Calculated properties

Crystal  Symmetry  Functional  Remark  Result
As2ClIPb4S6  Pmn21  r2SCAN+rVV10  -  electrons per atom (filled shells, Pb 6s) 1.9; band centre from the valence band top (filled shells, Pb 6s) -6.89 eV; electrons per atom (filled shells, Pb 6p) 1.5; electrons per atom (filled shells, As 4s) 1.7; band centre from the valence band top (filled shells, As 4s) -10.53 eV; electrons per atom (filled shells, As 4p) 2.8
Nb2O(PO4)2  Cmce  DFT (r2SCAN)  -  electron density of states mass 5.7 m_e; effective density of conduction states at 300 K 3.4e+20 per cm³; distance to the next conduction band of its spin 0.00 eV; hole mass 5.9 m_e; hole density of states mass 9.0 m_e; effective density of valence states at 300 K 6.7e+20 per cm³
In2Pd2Ti  Pmmn  DFT (r2SCAN)  -  plasma frequency 3.58 eV; rms Fermi velocity 4.41 ×10⁵ m/s; resistivity times mean free path 18.5 ×10⁻¹⁶ Ω m²; lowest plasma frequency 1.71 eV; highest plasma frequency 4.46 eV; resistivity times mean free path along best axis 12.5 ×10⁻¹⁶ Ω m²
C28H24CoN6O8  P-1  r2SCAN+rVV10  -  nearest neighbours (Co–O) 2.07 Å
AgLuSn  P-62m  DFT (r2SCAN)  metallic, and in good metals electrons carry most of the heat  electronic thermal conductivity by Wiedemann Franz at 300 K 16 W/(m K); bulk over shear modulus 1.91; longitudinal sound speed 3.79 km/s; transverse sound speed 2.11 km/s; mean sound speed 2.35 km/s; Debye temperature 248 K; minimum lattice thermal conductivity 0.56 W/(m K)
C12H10CoN2O6  C2/c  r2SCAN+rVV10  -  mean electron mass 6.90 m_e
NbCuGe2  P4/nmm  DFT (r2SCAN)  -  field gradient Vzz (Nb) -2.96 ×10²¹ V/m²; field gradient's asymmetry (Nb) 0.00; quadrupole coupling size (Nb) 22.9 MHz; highest NQR line (Nb) 3.82 MHz; field gradient Vzz (Cu) 2.12 ×10²¹ V/m²; field gradient's asymmetry (Cu) 0.00
K2Pa2PuSe6  C2/m  r2SCAN+rVV10  -  electrons per atom (filled shells, K 3p) 6.0; band centre from the Fermi level (filled shells, K 3p) -15.25 eV; electrons per atom (filled shells, Pa 6d) 2.3; electrons per atom (filled shells, Pa 5f) 1.8; band centre from the Fermi level (filled shells, Pa 5f) -1.36 eV; electrons per atom (filled shells, Pu 6d) 1.8
Ba3ZnTe2O9  P-3m1  DFT (r2SCAN)  -  colour CIELAB (L*) 38; colour CIELAB (a*) 0.00; colour CIELAB (b*) 1; colour CIELAB (C*) 1
Cd2Cl9FeRb3  C2/m  r2SCAN+U+rVV10  -  volume 27 Å³/atom
B6Co22Sb  Fm-3m  DFT (r2SCAN)  -  calculated band gap 0.0 eV
Ag2AlLa5  I4/mcm  DFT (r2SCAN)  -  magnetisation 0.036 T; spin polarisation at Fermi level 3 %
MgNi6P4  P-6m2  DFT (r2SCAN)  -  reflectance (450 nm) 40 %; reflectance (550 nm) 45 %; reflectance (633 nm) 47 %; reflectance (650 nm) 49 %
As4Co4TiZr2  Pm  DFT (r2SCAN)  -  nearest neighbours (Co–As) 2.32 Å; nearest neighbours (Ti–As) 2.56 Å; nearest neighbours (Zr–Co) 2.70 Å
Ag4RuY5  P4/mmm  DFT (r2SCAN)  -  interband ε2 (0.5 eV) 73; interband ε2 (0.75 eV) 40; interband ε2 (1 eV) 21; interband ε2 (1.25 eV) 14; interband ε2 (1.5 eV) 12; interband ε2 (2 eV) 10
CaHfIn2O6  R3  DFT (r2SCAN)  -  energy above hull 67 meV/atom; cohesive energy 5.71 eV/atom; density 6.90 g/cm³; formation energy with spin-orbit coupling -2.683 eV/atom